Simulation summary

crystal	symmetry	case	theory	remark	result
orthorhombic YAlS3	Pnma	mobile electrons	r²SCAN with spin–orbit coupling	-	Seebeck coefficient at 600 K and a carrier concentration of 1e+18 cm⁻³ -703 μV K⁻¹; Seebeck coefficient at 600 K and a carrier concentration of 1e+19 cm⁻³ -505 μV K⁻¹; Seebeck coefficient at 600 K and a carrier concentration of 1e+20 cm⁻³ -310 μV K⁻¹; Seebeck coefficient at 600 K and a carrier concentration of 1e+21 cm⁻³ -134 μV K⁻¹
monoclinic SrAlTaO5	C2/c	-	r2SCAN	-	ε_inf 3.65; ε_ionic 16.0; n 1.91; optical anisotropy Δn 0.070; sub-gap reflectivity R 0.098; electronic polarisability 11.9 Å³ per formula unit
hexagonal Hf6GaBi2	P-62m	-	PBEsol with spin–orbit coupling	-	energy below which phonons contribute half of the electrical resistivity at 77 K 11 meV
orthorhombic CdSnAsP	I2_12_12_1	mobile holes (h⁺)	r²SCAN with spin–orbit coupling	The undoped crystal's own electrons and holes change the coefficient by 10 μV/K or more up to 10¹⁸ per cm³ at 600 K and up to 10¹⁹ at 900 K, and the second set's often at heavier doping and lower temperature too. Those values, of which some even have their sign reversed, hang on the gap, and on giving electrons and holes the same relaxation time. r2SCAN usually makes a gap too narrow. HSE06 gives these bands a gap of 0.75 eV	Seebeck coefficient at room temperature and a carrier concentration of 1e+18 cm⁻³ 428 μV K⁻¹; Seebeck coefficient at room temperature and a carrier concentration of 1e+19 cm⁻³ 251 μV K⁻¹; Seebeck coefficient at room temperature and a carrier concentration of 1e+20 cm⁻³ 118 μV K⁻¹; Seebeck coefficient at room temperature and a carrier concentration of 1e+21 cm⁻³ 46 μV K⁻¹
orthorhombic SrNb6O16	Amm2	-	r2SCAN	-	index of refraction for a-polarized light 2.610; index of refraction for b-polarized light 2.243; refractive index n_c (E ∥ c) 2.311
cubic Li2AgSn	F-43m	-	PBEsol with spin–orbit coupling	-	high-energy cut-off of the phonon spectrum 45 meV
rhombohedral Mg2FeRuO6	R3	at a temperature of 300 K	r²SCAN+U	-	phonon thermal conductivity along the a axis 11 W m⁻¹ K⁻¹; κ_L,b 11 W m⁻¹ K⁻¹; lattice part of the thermal conductivity along c 11 W m⁻¹ K⁻¹
rhombohedral HgGa4As4S	R3m	mobile holes (h⁺)	HSE06 with spin–orbit coupling	-	Seebeck coefficient at 600 K and a carrier concentration of 1e+18 cm⁻³ 494 μV K⁻¹; Seebeck coefficient at 600 K and a carrier concentration of 1e+19 cm⁻³ 304 μV K⁻¹; Seebeck coefficient at 600 K and a carrier concentration of 1e+20 cm⁻³ 153 μV K⁻¹; Seebeck coefficient at 600 K and a carrier concentration of 1e+21 cm⁻³ 71 μV K⁻¹
rhombohedral GaTe	R-3m	-	r²SCAN and r²SCAN+rVV10	-	highest longitudinal-optic (LO) polar mode frequency 204 cm⁻¹
trigonal Ca10(PO4)6Se	P-3	-	r2SCAN	without LO-TO splitting	highest-frequency Γ mode without LO–TO splitting 1128 cm⁻¹
rhombohedral Ag6ZrF12	R-3	-	r2SCAN	-	E_form -1.96 eV/atom
hexagonal Ti6Sn2As	P-62m	-	r2SCAN	-	(1/ρ)(dρ/dT) at room temperature 0.38 % per K; 77 K resistivity 7.5 μΩ-cm; ρ_wire (8 nm, 300 K, best of three axes) 34 μΩ-cm; current-weighted electron mean free path at room temperature 5.6 nm; Drude scattering time τ at room temperature 19 fs; electronic thermal conductivity κ_e at room temperature estimated using the Wiedemann-Franz law 13 W m⁻¹ K⁻¹